Computed values

1. ZrSbH [P6̄m2, #187]: r2SCAN volumetric mass density 7.22 g/cm³, decomposition energy (negative if stable) -103 meV per atom, atomization energy per atom 4.27 eV/atom, density of states at the Fermi energy 0.00 per eV per atom
2. gamma TiAl: r2SCAN+rVV10 volumetric mass density 3.89 g/cm³, decomposition energy (negative if stable) -22 meV per atom, atomization energy per atom 4.77 eV/atom, density of states at the Fermi energy 0.76 per eV per atom; vs observed: TiAl (L1_0, P4/mmm): cohesive energy = 4.51 eV per atom; TiAl (γ, P4/mmm): density = 3.83 g/cm³
3. Ti3Sn2O10 [P-421m]: r2SCAN volumetric mass density 5.40 g/cm³, decomposition energy (negative if stable) 26 meV per atom, atomization energy per atom 5.98 eV/atom
4. Nb₃SiN [Cmcm, #63]: r2SCANh volumetric mass density 7.62 g/cm³, decomposition energy (negative if stable) 37 meV per atom
5. Li₁₂AgPa₃Se₁₆ [C2, #5]: r2SCAN volumetric mass density 5.15 g/cm³, decomposition energy (negative if stable) 69 meV per atom, atomization energy per atom 3.82 eV/atom
6. SrNiP [P6̄m2, #187]: r2SCAN volumetric mass density 4.95 g/cm³, decomposition energy (negative if stable) 51 meV per atom, atomization energy per atom 4.23 eV/atom, density of states at the Fermi energy 0.53 per eV per atom
7. Pd4Al3 [R-3]: r2SCAN volumetric mass density 8.40 g/cm³, decomposition energy (negative if stable) 51 meV per atom, atomization energy per atom 4.72 eV/atom, density of states at the Fermi energy 0.35 per eV per atom
8. ZrTa₅C₅H [Cm, #8], spin-paired calculation: r2SCAN volumetric mass density 12.97 g/cm³, atomization energy per atom 7.87 eV/atom, density of states at the Fermi energy 0.252 per eV per atom
9. In₃SeS₃ [I4̄3m, #217]: r2SCAN volumetric mass density 5.30 g/cm³, decomposition energy (negative if stable) 71 meV per atom, atomization energy per atom 3.33 eV/atom, density of states at the Fermi energy 0.27 per eV per atom
10. Rb₂Al₂Sb₂O₇ [P3̄m1, #164]: r2SCAN volumetric mass density 4.10 g/cm³, decomposition energy (negative if stable) -51 meV per atom, atomization energy per atom 4.92 eV/atom
11. Sr₂ZnTeO₆ [P2₁/c, #14]: r2SCAN volumetric mass density 6.13 g/cm³, decomposition energy (negative if stable) 6 meV per atom, atomization energy per atom 4.67 eV/atom
12. LiWCl₆ [R3, #146]: r2SCAN volumetric mass density 3.35 g/cm³, decomposition energy (negative if stable) 0 meV per atom, atomization energy per atom 3.47 eV/atom
13. Tl₂Cu₂GeSe₄ [Ibam, #72]: r2SCAN+rVV10 volumetric mass density 7.21 g/cm³, decomposition energy (negative if stable) 18 meV per atom, atomization energy per atom 3.44 eV/atom
14. LiCuP [P4/nmm, #129]: r2SCAN volumetric mass density 4.02 g/cm³, decomposition energy (negative if stable) 37 meV per atom, atomization energy per atom 3.41 eV/atom, density of states at the Fermi energy 0.33 per eV per atom
15. AgCuZnGeTe₄ [I4̄, #82]: r2SCAN+rVV10 volumetric mass density 6.00 g/cm³, decomposition energy (negative if stable) 3 meV per atom, atomization energy per atom 3.06 eV/atom
16. Nd3CuSnSe7 [P63]: HSE06 volumetric mass density 6.30 g/cm³, decomposition energy (negative if stable) -20 meV per atom; vs observed: density = 6.4953 g/cm³ (hexagonal, calculated from lattice parameters)